Simulation summary

Formula	Space group	Case	Method	Remark	Result
In-Ga-Zn oxide (amorphous, 2:1:3 metal atomic ratio)	-	Ga atom (bonded to 5 O at 1.91 to 2.10 Å), melt-quench model no. 5, without defects	HSE06 on r2SCAN geometries	such values missed their lab check; a learned potential made the glass	gallium-71 quadrupolar coupling C_Q 13.8 MHz
In-Ga-Zn oxide (amorphous, 1:3:6 metal atomic ratio)	-	Zn atom (with a share of the trapped electrons; neighbours O at 1.98, 2.01 and 2.16 Å; nearest metal Zn at 2.55 Å; 1.67 Å from the defect) at an O vacancy (charge 0; the missing O was bonded to 1 In, 1 Ga and 2 Zn; nearest metals Zn at 1.6 Å, Zn at 1.7 Å, In at 2.2 Å, Ga at 2.4 Å and Zn at 2.8 Å)	r2SCAN ΔSCF	not checked against measurements; a learned potential made the glass	zinc 2p core-level binding energy minus its mean value in the film without defects 0.00 eV
Ta at the Σ5 (210)[001] symmetric tilt grain boundary in bcc W	-	substituting for W, 1.11 solute atoms per nm²	LAK + Landauer transport	the same calculation in r2SCAN missed its lab check on pure metals' clean boundaries; may not be converged	change in specific resistance relative to the clean grain boundary 0 fΩ m²; area-specific resistance 1.59 fΩ m²; average electron reflection coefficient 54.4 %; Landauer–Büttiker conductance per unit area 0.3408 ×10¹⁵ S/m²
the reaction AlF3* → AlF2* + F* on Al-terminated D023-ZrAl3(110)	-	-	r2SCAN+rVV10//rev-vdW-DF2	the same calculation in rev-vdW-DF2 missed its lab check	intrinsic activation energy of the surface step, from the adsorbed reactant 0.64 eV; TS energy vs. gas-phase reactant -1.92 eV
amorphous In-Ga oxide (In:Ga = 1:5)	-	Ga atom (bonded to 5 O at 1.87 to 2.20 Å), defect-free, quenched sample 8	r²SCAN	such values missed their lab check; a learned potential made the glass	gallium-71 quadrupolar coupling C_Q -13.9 MHz; η_Q 0.35
SiO₂	-	O recoil, α-quartz structure, PKA coordinated by 2 Si, 180-atom supercell, T = 0 K, recoil direction ~3° from [10-10] and 28° from the direction to a bonded neighbor, impact parameter 0.8 Å to the Si atom 1.4 Å ahead, single trajectory at a PKA energy of 35.7 eV	RPBE on r2SCAN geometries	not checked against measurements	stored defect energy after relaxation 5.59 eV
zircon (ZrSiO₄)	-	defect pair of a substitutional Al impurity at the Si site and a vacant O site (Al(Si)–Va(O)), charge +2, spin 1/2, about C1 symmetry, nucleus: Zr with 8 O at 2.11 to 2.31 Å, 2.18 Å from the atom with the most spin	r2SCAN on HSE06 geometries	the isotropic part is numerically unsure by about 3 MHz; the isotropic part lacks core polarization; in a test radical the isotropic part was over 25% off the all-electron value	a_iso(⁹¹Zr) 10.3 MHz
hexagonal Pd₂Si	P-62m	suspended (0001)-oriented film, 0.55 nm in thickness,, 3-atomic-layer slab, Pd/Si-terminated on both sides with an as-cut spacing of 1.75 Å to the next Pd/Si layer, transport along [11-20] at 300 K	RPBE on rescaled r2SCAN geometries	not checked against measurements	Sharvin conductance per unit width 5.76 G₀/nm; specific ballistic conductance G_b/A 0.808 ×10¹⁵ S/m²; ballistic conductance per unit area normalised by its bulk value 2.25; conductivity relative to bulk at the same constant relaxation time 1.47